First-principles data

Task: estimate the GGA-PBEsol result for RbRhO$_2$ [R-3m, no. 166].
Answer: volume 13.2 Å³/atom

Q: What does HSE give for Ga2AlBAs4 [I-42m] (on the lattice of Ga2AlBP4)?
A: The calculated band gap is 1.41 eV.

Q: What does GGA-PBEsol give for RbCaH2F [P4/mmm] (+0.8% uniaxial strain along [100])?
A: The static dielectric constant is 13.1.

Task: estimate the MACE-MPA-0 (machine-learned potential) result for In$_4$P$_3$As [R-3m, no. 166].
Answer: formation energy -0.01 eV/atom

Q: What does WC give for ZrVN$_2$ [Pmma, no. 51] (cell parameters taken from ZrTiN$_2$)?
A: The calculated band gap is 0.00 eV.

Task: estimate the r²SCAN result for Ba$_4$Ag [Pm-3m, no. 221].
Answer: density of states within about 0.2 eV of the Fermi level 0.960 states/eV per atom, Drude plasma energy (mean over directions) 1.927 eV and resistivity times mean free path, ρλ (mean over directions) 51.65 10⁻¹⁶ Ω m²

Q: What does GGA-PBEsol give for LaLuS2 [P4/mmm] (remark: without LO-TO splitting)?
A: The highest zone-center phonon is 326 cm-1.

Q: What does PET-OMAD-S (machine-learned potential) give for La2PtZnSi2 [P-6m2]?
A: The volume is 21.7 Å³/atom.

Task: estimate the HSE result for CaBeZnTe3 [P3m1].
Answer: formation energy -0.75 eV/atom

Q: What does r²SCAN give for intermetallic ReSn4 [I4/mmm, #139]?
A: The bulk modulus is 81 GPa.

Task: estimate the PET-OMat-S (machine-learned potential) result for RuZn$_2$Al$_6$ [P-62m, no. 189].
Answer: shear modulus (Hill average) 33.05 GPa, Young's modulus (Hill average) 88.74 GPa, elastic constant C11 173.5 GPa, elastic constant C12 66.56 GPa, elastic constant C13 58.98 GPa and elastic constant C33 135.4 GPa

Q: What does GGA-PBEsol give for LiTiPdAl [F-43m, no. 216] (remark: doubtful)?
A: The static dielectric constant is 32.4.